crystal & symmetry & case & method & result \\
\hline
Rh2SnTe & P21/m & - & r2SCAN+rVV10 & calculated density 10.07 g/cm3; ΔE vs. competing phases 39 meV per atom; cohesive energy per atom 4.85 eV/atom; total DOS at the Fermi energy 0.50 per eV per atom \\
AlRe$_3$Hf$_2$ & P6$_3$/mmc & - & r²SCAN & V/N 17 A^3/atom \\
ScBaLiS$_3$ & Cmcm & - & HSE & calculated minimum direct energy gap 2.65 eV \\
Al$_2$TeO$_6$ & Pnma & - & DD-r2SCANH with spin-orbit coupling & energy by which the lowest direct gap exceeds the band gap with the DD-r2SCANH functional 0.00 eV \\
ordered Ge$_{0.25}$Si$_{0.75}$(0001) & R$\bar{3}$m & - & r2SCAN+rVV10 & γ$_{surf}$ 1.6 J/m² \\
Al$_2$Si$_{34}$C$_{35}$O & Pm & - & the study of doping limits (r2SCAN, against HSE06's band edges) & p-type Fermi-level pinning energy above the valence-band maximum 0.77 eV; depth of the n-type pinning level below the bottom of the conduction band 0.43 eV; minimum of the electron and hole doping limits 0.43 eV \\
Zr$_2$Sr$_4$GeSiO$_{12}$(3$\bar{1}$$\bar{2}$4) & R$\bar{3}$ & - & r²SCAN & γ$_{surf}$ 1.4 J/m² \\
BeIr$_5$Mg$_2$B$_2$(100) & P4/mbm & - & r²SCAN & work function Φ 4.5 eV \\
YLa$_2$Sr$_2$BaTe$_6$ & R$\bar{3}$m & - & r2SCAN+rVV10 & calculated density 5.62 g/cm3; ΔE vs. competing phases 49 meV per atom; cohesive energy per atom 4.69 eV/atom; total DOS at the Fermi energy 0.28 per eV per atom \\
Mo$_2$O$_8$AsF(001) & P$\bar{4}$2$_1$m & - & HSE06, as a correction to r2SCAN+rVV10 & IP_HSE06 10.21 eV; HSE06 electron affinity of the most stable surface 6.08 eV \\
Ti2TcAl & Cmcm & - & r²SCAN & V/N 15 A^3/atom \\
Sb$_9$Te$_4$ & R$\bar{3}$m & - & r2SCAN+D4 & shear modulus 11 GPa; tensile modulus 29 GPa \\
Al2AsP & Pna21 & - & r2SCAN+rVV10 & E$_{form}$ -0.7 eV/atom \\
V$_6$Sr$_{10}$O$_{25}$ & P$\bar{6}$ & - & r²SCAN & V/N 16 A^3/atom \\
Al$_2$CaS$_4$ & I422 & - & an estimate of Ce³⁺'s light (r2SCAN+U ΔSCF and a learned potential's force constants, scaled to measurement) & estimated Ce³⁺ 5d→4f emission energy 3.15 eV \\
Zr$_{17}$N$_{18}$(0001) & R$\bar{3}$m & - & r²SCAN & r2SCAN molecular adsorption energy of H$_2$O -0.37 eV \\
Cs$_{2}$ZnTe$_{2}$ & Ibam, orthorhombic & - & r²SCAN & compression modulus 16 GPa \\
Hf$_5$C$_4$N(105) & Immm & - & r²SCAN & γ$_{surf}$ 1.8 J/m² \\
AgInSnSe2S2 & Imma & - & an optimally tuned hybrid with spin-orbit coupling & calculated band gap 1.2 eV \\
TiNb3S6 & Pmma & (201) surface & r2SCAN+rVV10 & work function Φ 4.7 eV \\
BeCd$_4$Te$_5$ & I$\bar{4}$ & - & r2SCAN+rVV10 & calculated density 5.74 g/cm3; ΔE vs. competing phases 11 meV per atom; cohesive energy per atom 2.65 eV/atom \\
CrSiTeO8 & C2221 & - & HSE & calculated minimum direct energy gap 3.63 eV; calculated band gap with SOC 3.51 eV \\
AuTa$_3$(001) & P4/nmm & slab: large & r²SCAN & DFT-r2SCAN adsorption energy of atomic hydrogen -0.08 eV \\
GaNi$_{16}$Si$_{31}$ & I$\bar{4}$3m & - & DFT-LDA & E$_{form}$ -0.5 eV/atom \\
HfRb$_2$O$_2$F$_2$ & I4/mmm & - & r²SCAN & compression modulus 65 GPa \\
Pd$_{20}$Sb$_7$(01$\bar{1}$2) & R$\bar{3}$ & - & RPBE & RPBE ΔE$_{ads}$(*O) 1.67 eV; energy of adsorption of OOH (GGA-RPBE) 3.87 eV; RPBE-calculated ΔE$_{ads}$(O) − ΔE$_{ads}$(OOH) -2.20 eV \\
La17ScZn17GeSi18 & Pmm2 & - & r²SCAN & compression modulus 82 GPa \\
PbBr$_2$ & P$\bar{3}$m1 & - & HSE06+D3 & net magnetization 0.0 μB/atom \\
K15Ga15O28(NH2)F3 & P1 & - & HSE & E$_{form}$ -1.9 eV/atom \\
Ge3Te5 & P-3m1 & (10-11) surface & r²SCAN & work function Φ 4.7 eV \\
Ga$_6$Co$_4$K & Cmmm & - & r²SCAN & calculated density 6.11 g/cm3; ΔE vs. competing phases 148 meV per atom; cohesive energy per atom 3.40 eV/atom; total DOS at the Fermi energy 0.41 per eV per atom \\
WLa$_3$O$_6$Cl$_3$ & P6$_3$/m & - & r²SCAN & shear modulus 53 GPa; tensile modulus 134 GPa \\